First-principles data

GGA-PBEsol gives KBe4As3 (potassium beryllium arsenide) (space group P4/mmm) (remark: without LO-TO splitting) a top zone-centre optical mode of 557 1/cm.
GGA-PBEsol gives V2MoSi2 (vanadium molybdenum silicide) (space group P4/mbm) (remark: without LO-TO splitting) a top zone-centre optical mode of 490 1/cm.
SevenNet-0 (machine-learned potential) predicts that InGa4Al2P7 (indium gallium aluminum phosphide) (space group R3m) (remark: without LO-TO splitting) has a top zone-centre optical mode of 384 1/cm.
GGA-PBEsol gives ZnLi2SiTe4 (space group I-4) (remark: without LO-TO splitting) a top zone-centre optical mode of 352 1/cm.
SevenNet-l3i5 (machine-learned potential) predicts that ScCa2O3F (space group P4/nmm) (remark: without LO-TO splitting) has a top zone-centre optical mode of 672 1/cm.
SOGGA gives intermetallic CaCuBi (space group F-43m) (remark: without LO-TO splitting) a top zone-centre optical mode of 198 1/cm.
MACE-MPA-0 (machine-learned potential) predicts that FePt6Pd (space group P4/mmm) (remark: without LO-TO splitting) has a top zone-centre optical mode of 199 1/cm.
MACE-MPA-0 (machine-learned potential) predicts that intermetallic IrRu4Ag (space group P3m1) (remark: without LO-TO splitting) has a top zone-centre optical mode of 209 1/cm.
MACE-MPA-0 (machine-learned potential) gives intermetallic Zr3RhFe2Al3 (space group P-62m) (remark: without LO-TO splitting) a top zone-centre optical mode of 290 1/cm.
GGA-PBEsol gives Rb2TlAs (rubidium thallium arsenide) (space group Amm2) (remark: without LO-TO splitting) a top zone-centre optical mode of 154 1/cm.
PET-MAD-S 1.6 (machine-learned potential) predicts that intermetallic Au6SnBi (space group Pmm2) (remark: doubtful: it relaxed to a cell whose proportions differ from the given one's by over 8%; without LO-TO splitting) has a top zone-centre optical mode of 132 1/cm.
HSE predicts that trimanganese silicide (Mn3Si) (space group Pm-3n) (remark: doubtful; without LO-TO splitting) has a top zone-centre optical mode of 377 1/cm.
PET-MAD-S 1.6 (machine-learned potential) gives Mg5SSeTe3 (space group R3m) (remark: without LO-TO splitting) a top zone-centre optical mode of 369 1/cm.
PET-OMat-S (machine-learned potential) predicts that LiLuNiGe (lithium lutetium nickel germanide) (space group F-43m) (remark: without LO-TO splitting) has a top zone-centre optical mode of 387 1/cm.
GGA-PBEsol gives TiMn (space group P4/nmm) (remark: without LO-TO splitting) a top zone-centre optical mode of 315 1/cm.
PET-OMat-S (machine-learned potential) gives intermetallic Ta2CrCu (space group P4/mmm) (remark: without LO-TO splitting) a top zone-centre optical mode of 263 1/cm.
SevenNet-0 (machine-learned potential) predicts that Mg4AlGaO7 (magnesium aluminum gallium oxide) (space group P6_3/mmc) (remark: without LO-TO splitting) has a top zone-centre optical mode of 699 1/cm.
PET-OMat-S (machine-learned potential) predicts that GeC2As4 (space group Pn-3m) (remark: without LO-TO splitting) has a top zone-centre optical mode of 1014 1/cm.
PET-OMat-S (machine-learned potential) gives Sn2Hg2S3Te (space group P4mm) (remark: without LO-TO splitting) a top zone-centre optical mode of 218 1/cm.
GGA-PBEsol predicts that intermetallic Zr6SnBi2 (space group P-62m) (remark: without LO-TO splitting) has a top zone-centre optical mode of 252 1/cm.
GGA-PBEsol predicts that intermetallic HfTiNbSn (space group P4mm) (remark: without LO-TO splitting) has a top zone-centre optical mode of 248 1/cm.
MACE-MPA-0 (machine-learned potential) predicts that FeCo2Pt (space group P4/mmm) (remark: without LO-TO splitting) has a top zone-centre optical mode of 201 1/cm.
r²SCAN predicts that Mn8C (manganese carbide) (space group Fm-3m) (remark: doubtful; without LO-TO splitting) has a top zone-centre optical mode of 618 1/cm.
SevenNet-0 (machine-learned potential) predicts that YMnCuSb2 (space group I-4m2) (remark: not the ground state; without LO-TO splitting) has a top zone-centre optical mode of 189 1/cm.